Calculated properties

r2SCAN meta-GGA predicts that the (010) orthorhombic O₇P₂V surface in Fdd2 has an ionization potential (IP) of 7.58 eV. r2SCAN meta-GGA predicts that the (100) monoclinic Cl₈Li₂Pb₃ surface in C2/m has an ionization potential (IP) of 7.43 eV. r2SCAN meta-GGA predicts that the (110) orthorhombic BeCN₂ surface in Cmc2₁ has an ionization potential (IP) of 5.91 eV. r2SCAN meta-GGA gives the (010) monoclinic FeNbO₄ surface in Cc an ionization potential (IP) of 7.17 eV. r2SCAN+rVV10 predicts that the (110) orthorhombic AsCu₃S₄ surface has an ionization potential (IP) of 5.00 eV. r2SCAN+rVV10 gives the (110) surface of KGaTe2 in I4/mcm an ionization potential (IP) of 3.24 eV. r2SCAN+rVV10 predicts that the (103) surface of PbCdI4 in I41/a has an ionization potential (IP) of 6.34 eV. r2SCAN meta-GGA gives the (010) orthorhombic CsF₂GaO surface in Pbcm an ionization potential (IP) of 6.27 eV. r2SCAN meta-GGA predicts that the (110) tetragonal GeO₂ surface in I4̄2d has an ionization potential (IP) of 8.08 eV. r2SCAN meta-GGA predicts that the (0001) trigonal H₂Mg surface in P3̄m1 has an ionization potential (IP) of 6.95 eV. r2SCAN meta-GGA predicts that the (101̄1) trigonal O₆Sn₂Zr surface in P3̄1m has an ionization potential (IP) of 7.23 eV. r2SCAN+U gives the (011) orthorhombic CrNiO₄ surface in Cmcm an ionization potential (IP) of 7.65 eV. r2SCAN meta-GGA gives the (0001) trigonal MnO₆PdTe surface in P3̄1c an ionization potential (IP) of 6.07 eV. r2SCAN+rVV10 predicts that the (001) tetragonal Cs₂O₄U surface in I4/mmm has an ionization potential (IP) of 3.40 eV. r2SCAN+rVV10 predicts that the (001) monoclinic Cl₆Mg₂Ru surface in C2/m has an ionization potential (IP) of 5.80 eV. r2SCAN+rVV10 predicts that the (010) surface of Cd4Se3S in Pmn21 has an ionization potential (IP) of 5.98 eV. r2SCAN+rVV10 gives the (0001) rhombohedral InLuSe₂ surface in R3̄m an ionization potential (IP) of 4.43 eV. r2SCAN meta-GGA predicts that the (001) surface of La4Zn3O4TeSe2S2 in I-4m2 has an ionization potential (IP) of 5.10 eV. r2SCAN meta-GGA gives the (101̄0) HP-Bi₂O₃ surface an ionization potential (IP) of 5.57 eV. r2SCAN+U gives the (01-12) surface of MgMn2O3 in P-3m1 an ionization potential (IP) of 4.18 eV. r2SCAN+rVV10 predicts that the (010) triclinic F₈S surface in P1̄ has an ionization potential (IP) of 9.47 eV. r2SCAN meta-GGA gives the (101̄2) trigonal Mg₂O₃Zn surface in P3̄m1 an ionization potential (IP) of 5.21 eV. r2SCAN+rVV10 predicts that the (010) orthorhombic K₂O₂Zn surface in Ibam has an ionization potential (IP) of 2.75 eV. r2SCAN meta-GGA predicts that the (100) cubic Mg₃O₈V₂ surface in P4₃32 has an ionization potential (IP) of 6.70 eV.